DFT results

transition-state theory on r2SCAN+rVV10 gives the reaction [C5HF6O2]* + MoCl5 → Cl* + [C5HF6O2]MoCl4 at a full inhibitor layer of hexafluoroacetylacetone (enol) (bound by Hhfac + NH2* → C5HO2F6* + NH3; 1.7 per nm²), less one molecule per cell, on amorphous Si3N4 with 4.3 NH2 and 4.3 NH per nm² (1.16 nm² cell, gas at 10 Pa) (remark: not checked against measurements; a higher saddle may lie on the way; its edge-sharing tetrahedra may be unusually reactive; one patch of a glass that a learned potential made; other bonds change too; the slab has a lower form; with estimated vibrations) a log10(r_net / s⁻¹) per site at 250 °C, competing reactions neglected of -8.2, a log10(r_net / s⁻¹) per site at 400 °C, competing reactions neglected of -6.6 and a log10(r_net / s⁻¹) per site at 550 °C, competing reactions neglected of -5.5.
transition-state theory on r2SCAN+rVV10 gives the reaction Ru(tmm)(CO)3 → C7H5O3Ru* + H* (by C-H scission; Ru(tmm)(CO)3 = tricarbonyl(trimethylenemethane)ruthenium) at a full inhibitor layer of butanethiol (bound by BuSH → C4H9S* + ½ H2; 5.7 per nm²) on bare ruthenium(0001) (1.57 nm² slab cell, gas phase at 10 Pa) (remark: not checked against measurements; from a constrained structure, not a true saddle; the final products' energy is unknown; the inhibitors move aside, over an unknown barrier; with estimated vibrations) a log10(r_net / s⁻¹) per site at 150 °C, competing reactions neglected of -52.9, a log10(r_net / s⁻¹) per site at 250 °C, competing reactions neglected of -43.0 and a log10(r_net / s⁻¹) per site at 350 °C, competing reactions neglected of -36.3.
transition-state theory on HSE06-D3(BJ)//r2SCAN+rVV10 gives the reaction [C6H6N]* + HfCp2Cl2 → Cl* + [C6H6N]Hf(C5H5)2Cl (HfCp2Cl2 = dichlorobis(cyclopentadienyl)hafnium) at a full inhibitor layer of aniline (bound by aniline + OH* → C6H6N* + H2O; 4.2 per nm²), less one molecule per cell, on a-HfO2 slab with 6.7 surface OH per nm² (1.19 nm² slab cell, gas phase at 10 Pa) (remark: not checked against measurements; from a constrained structure, not a true saddle; one patch of a glass that a learned potential made; with estimated vibrations) a log10(r_net / s⁻¹) per site at 150 °C, competing reactions neglected of -15.4, a log10(r_net / s⁻¹) per site at 250 °C, competing reactions neglected of -12.6 and a log10(r_net / s⁻¹) per site at 350 °C, competing reactions neglected of -10.6.
transition-state theory on optB88-vdW//r2SCAN+rVV10 predicts that the reaction [C7H17NO2Si]H* + HfCl4 → [C7H17NO2Si]HfCl3* + HCl at a full inhibitor layer of (3-aminopropyl)triethoxysilane (bound by APTES + H* → SiC7H18NO2* + C2H6O; 1.4 per nm²) on a-SiO2 slab with 4.1 surface OH per nm² (1.45 nm² slab cell, gas phase at 10 Pa) (remark: not checked against measurements; from a constrained structure, not a true saddle; one patch of a glass that a learned potential made; the products lie above the transition state; the slab has a lower form; with estimated vibrations) has a log10(r_net / s⁻¹) per site at 150 °C, competing reactions neglected of -3.6, a log10(r_net / s⁻¹) per site at 250 °C, competing reactions neglected of -2.7 and a log10(r_net / s⁻¹) per site at 350 °C, competing reactions neglected of -2.3.
transition-state theory on r2SCAN+rVV10 gives the reaction [C6H5S]* + Mo(CO)6 → [C6H5S]Mo(CO)5* + CO at a full inhibitor layer of benzenethiol (bound by PhSH + OH* → C6H5S* + H2O; 2.7 per nm²), less one molecule per cell, on a-Al2O3 slab with 7.2 surface OH per nm² (1.11 nm² slab cell, gas phase at 10 Pa) (remark: not checked against measurements; one patch of a glass that a learned potential made; the slab has a lower form; with estimated vibrations) a log10(r_net / s⁻¹) per site at 150 °C, competing reactions neglected of -5.0, a log10(r_net / s⁻¹) per site at 250 °C, competing reactions neglected of -4.1 and a log10(r_net / s⁻¹) per site at 350 °C, competing reactions neglected of -3.6.
transition-state theory on r2SCAN+rVV10 gives the reaction HfCp(NMe2)3 → C11H22HfN3* + H* (by C-H scission; HfCp(NMe2)3 = (cyclopentadienyl)tris(dimethylamido)hafnium) at a full inhibitor layer of pyrrole (bound by pyrrole → C4H4N* + ½ H2; 4.7 per nm²) on bare tungsten(110) (1.48 nm² slab cell, gas phase at 10 Pa) (remark: not checked against measurements; a product has no bond to the surface, and might desorb; assumes that the H is carried off; with estimated vibrations) a log10(r_net / s⁻¹) per site at 150 °C, competing reactions neglected of -16.2, a log10(r_net / s⁻¹) per site at 250 °C, competing reactions neglected of -14.5 and a log10(r_net / s⁻¹) per site at 350 °C, competing reactions neglected of -13.3.
transition-state theory on r2SCAN+rVV10 gives the reaction Si2Cl6 → Si(SiCl3)Cl2* + Cl* on clean (100)-oriented TiN surface (1.16 nm² slab cell, gas phase at 10 Pa) (remark: this method missed its lab check on sticking probabilities; a lower path may exist; an unconfirmed saddle; the adsorbed molecule has a nearly broken bond; the product can fall back, so it assumes a further step that takes 1 s; the product is barely a minimum; with estimated vibrations) a log10(r_net / s⁻¹) per site at 150 °C, competing reactions neglected of -1.8, a log10(r_net / s⁻¹) per site at 250 °C, competing reactions neglected of -1.5, a log10(r_net / s⁻¹) per site at 350 °C, competing reactions neglected of -1.3 and a log10(r_net / s⁻¹) per site at 450 °C, competing reactions neglected of -1.2.